Simulation summary

When W10GeSi5 (I422, tetragonal) is calculated with DFT-r2SCAN, the L* value is 78, the CIE a* is 3, the yellowness (b*) is 1 and the CIE 1976 a,b chroma is 3.

When NbRhPtZn (I-4m2, tetragonal) is calculated with DFT-r2SCAN, the L* value is 78, the CIE a* is -1, the yellowness (b*) is -2 and the CIE 1976 a,b chroma is 2.

We ran DFT-r2SCAN on Ti4CrIr3 (P4/mmm) and found that its L* value is 77, its CIE a* is -1, its yellowness (b*) is 0.00 and its CIE 1976 a,b chroma is 1.

When CoNiGa2 (Cmcm) is calculated with DFT-r2SCAN, the L* value is 71, the CIE a* is -2, the yellowness (b*) is -1 and the CIE 1976 a,b chroma is 2.

When Ca2ScPt4Si3 (P-4m2, tetragonal) is calculated with DFT-r2SCAN, the L* value is 73, the CIE a* is -3, the yellowness (b*) is 5 and the CIE 1976 a,b chroma is 6.

When AuSn3Sb2 (Immm, orthorhombic) is calculated with r2SCAN+rVV10, the L* value is 92, the CIE a* is 0.00, the yellowness (b*) is 0.00 and the CIE 1976 a,b chroma is 0.00.

We ran DFT-r2SCAN on NiCu2Au (Pmmm, orthorhombic) and found that its L* value is 84, its CIE a* is 0.00, its yellowness (b*) is 6 and its CIE 1976 a,b chroma is 6.

We ran DFT-r2SCAN on Hf3GaCN (P-3m1) and found that its L* value is 78, its CIE a* is -1, its yellowness (b*) is 2 and its CIE 1976 a,b chroma is 2.

When Y2NiPt (Pmn21, orthorhombic) is calculated with DFT-r2SCAN, the L* value is 80, the CIE a* is -1, the yellowness (b*) is 2 and the CIE 1976 a,b chroma is 2.

We ran DFT-r2SCAN on SrNiZn11 (C2/m) and found that its L* value is 86, its CIE a* is -1, its yellowness (b*) is -1 and its CIE 1976 a,b chroma is 2.

We ran r2SCAN+rVV10 on Rb2TlSb2 (C2/m, monoclinic) and found that its L* value is 62, its CIE a* is 0.00, its yellowness (b*) is -4 and its CIE 1976 a,b chroma is 4.

When BaZn13 (Fm-3c, cubic) is calculated with DFT-r2SCAN, the L* value is 86, the CIE a* is 1, the yellowness (b*) is -2 and the CIE 1976 a,b chroma is 3.

We ran DFT-r2SCAN on LaFe2B2 (I4/mmm, tetragonal) and found that its L* value is 72, its CIE a* is -1, its yellowness (b*) is -2 and its CIE 1976 a,b chroma is 3.

We ran DFT-r2SCAN on Ti2GeC (R-3m, rhombohedral) and found that its L* value is 76, its CIE a* is -2, its yellowness (b*) is -2 and its CIE 1976 a,b chroma is 3.

We ran DFT-r2SCAN on Ca2Mg3Ir2Ga (Cm, monoclinic) and found that its L* value is 79, its CIE a* is 2, its yellowness (b*) is 1 and its CIE 1976 a,b chroma is 2.

We ran DFT-r2SCAN on NdCuSb2 (P4/nmm, tetragonal) and found that its L* value is 74, its CIE a* is 2, its yellowness (b*) is 1 and its CIE 1976 a,b chroma is 2.

We ran DFT-r2SCAN on NbPd4Ge (C2/c, monoclinic) and found that its L* value is 79, its CIE a* is -1, its yellowness (b*) is 1 and its CIE 1976 a,b chroma is 2.

When Sr2ZnGa4Al3 (P-4m2, tetragonal) is calculated with DFT-r2SCAN, the L* value is 80, the CIE a* is -1, the yellowness (b*) is -3 and the CIE 1976 a,b chroma is 3.

When Fe2RhPd (P4/mmm, tetragonal) is calculated with DFT-r2SCAN, the L* value is 80, the CIE a* is 0.00, the yellowness (b*) is -1 and the CIE 1976 a,b chroma is 1.

When CaNi2Ga2 (P4/nmm, tetragonal) is calculated with DFT-r2SCAN, the L* value is 83, the CIE a* is -1, the yellowness (b*) is 8 and the CIE 1976 a,b chroma is 8.

When Ti2TaNb (P4/mmm) is calculated with DFT-r2SCAN, the L* value is 73, the CIE a* is 8, the yellowness (b*) is -3 and the CIE 1976 a,b chroma is 9.

We ran r2SCAN+rVV10 on LaAuTe (P4/nmm, tetragonal) and found that its L* value is 73, its CIE a* is -4, its yellowness (b*) is 6 and its CIE 1976 a,b chroma is 8.

We ran DFT-r2SCAN on La3Rh4Ga4 (C2/m, monoclinic) and found that its L* value is 76, its CIE a* is 3, its yellowness (b*) is 0.00 and its CIE 1976 a,b chroma is 3.

We ran DFT-r2SCAN on CaFe3Si2 (P63/mmc, hexagonal) and found that its L* value is 76, its CIE a* is 5, its yellowness (b*) is 6 and its CIE 1976 a,b chroma is 8.